At the LDA level, tetragonal NpPd2Si2 (I4/mmm, tetragonal) (remark: not the ground state) shows a net moment of 0.73 μB per atom.

According to mTASK, tetragonal Co8W (I4/mmm, tetragonal) has a calculated band gap of 0.00 eV.